First-principles data

a random hcp Ru0.5Re0.5 alloy by r2SCAN => average Bader charge of Ru -0.16 e, average Bader charge of Re 0.16 e